Q: What does SCAN+rVV10 give for Cs2AuBr (R3m, #160)?
A: The ΔE_f is -1.2 eV atom⁻¹.

Task: estimate the r2SCAN+D3(BJ) result for La4Pt4IBr3 (Cm, #8).
Answer: ΔE_f -1.7 eV atom⁻¹

Q: What does WC give for Cs3KPt2H4 (P-4m2, #115)?
A: The ΔE_f is -0.4 eV atom⁻¹.

Q: What does PBEsol+D3(BJ) give for In4SSe3Te2 (R3m, #160) (remark: doubtful: it includes the strain energy of another functional's geometry)?
A: The ΔE_f is -0.4 eV atom⁻¹.

Q: What does vdW-DF-C09 give for NaCuHgSnSe4 (I-4, #82)?
A: The ΔE_f is -0.4 eV atom⁻¹.

Q: What does SevenNet-0 (machine-learned potential) give for PdAl4Si (I41/amd, #141)?
A: The ΔE_f is -0.4 eV atom⁻¹.

Task: estimate the PET-OMat-S (machine-learned potential) result for BaZnAl3 (I4mm, #107).
Answer: ΔE_f -0.3 eV atom⁻¹

Q: What does r2SCAN+rVV10 give for tin monosulfide (SnS) (P3m1, #156)?
A: The ΔE_f is -0.5 eV atom⁻¹.
As measured, SnS (Pnma) has a formation enthalpy of -100 kJ/mol (298 K).